Ni-Ga-Al compound Ni₆GaAl₅ (space group Cmmm, no. 65) | r2SCAN (remark: metallic, and in good metals electrons carry most of the heat) | B/G ratio 2.25 | vl 6.56 km s⁻¹ | shear-wave speed cs 3.46 km s⁻¹ | average sound velocity 3.87 km s⁻¹ | Debye characteristic temperature 507 K | κph,min 1.5 W/(m·K)
Ca₂AgZn₄Ge₃ (calcium silver zinc germanide) (space group P4̄m2, no. 115) | r2SCAN (remark: metallic, and in good metals electrons carry most of the heat) | B/G ratio 1.94 | vl 4.52 km s⁻¹ | shear-wave speed cs 2.50 km s⁻¹ | average sound velocity 2.79 km s⁻¹ | Debye characteristic temperature 311 K | κph,min 0.74 W/(m·K)
Ba-Co-In compound BaCo₂In₃ (space group Cmcm, no. 63) | r2SCAN (remark: metallic, and in good metals electrons carry most of the heat) | B/G ratio 1.78 | vl 3.82 km s⁻¹ | shear-wave speed cs 2.16 km s⁻¹ | average sound velocity 2.41 km s⁻¹ | Debye characteristic temperature 253 K | κph,min 0.56 W/(m·K)
Ca-Ir-Ga compound Ca₂Ir₃Ga (space group R3̄m, no. 166) | r2SCAN (remark: metallic, and in good metals electrons carry most of the heat) | B/G ratio 2.66 | vl 4.45 km s⁻¹ | shear-wave speed cs 2.22 km s⁻¹ | average sound velocity 2.50 km s⁻¹ | Debye characteristic temperature 285 K | κph,min 0.73 W/(m·K)
HfMoIr6 (space group P4/mmm) | r2SCAN (remark: metallic, and in good metals electrons carry most of the heat) | B/G ratio 1.54 | vl 5.55 km s⁻¹ | shear-wave speed cs 3.28 km s⁻¹ | average sound velocity 3.63 km s⁻¹ | Debye characteristic temperature 439 K | κph,min 1.1 W/(m·K)
Ti-Pd-Au compound Ti₂Pd₃Au₆ (space group C2/m, no. 12) | r2SCAN (remark: metallic, and in good metals electrons carry most of the heat) | B/G ratio 3.25 | vl 4.05 km s⁻¹ | shear-wave speed cs 1.89 km s⁻¹ | average sound velocity 2.13 km s⁻¹ | Debye characteristic temperature 250 K | κph,min 0.68 W/(m·K)
Hf₂NbRu₅B₂ (hafnium niobium ruthenium boride) (space group P4/mbm, no. 127) | r2SCAN (remark: metallic, and in good metals electrons carry most of the heat) | B/G ratio 1.91 | vl 6.17 km s⁻¹ | shear-wave speed cs 3.43 km s⁻¹ | average sound velocity 3.82 km s⁻¹ | Debye characteristic temperature 476 K | κph,min 1.3 W/(m·K)
ordered GeSe₀.₈S₀.₂ (space group C2/m, no. 12) | r2SCAN | B/G ratio 1.27 | vl 4.86 km s⁻¹ | shear-wave speed cs 3.01 km s⁻¹ | average sound velocity 3.32 km s⁻¹ | Debye characteristic temperature 354 K | κph,min 0.78 W/(m·K)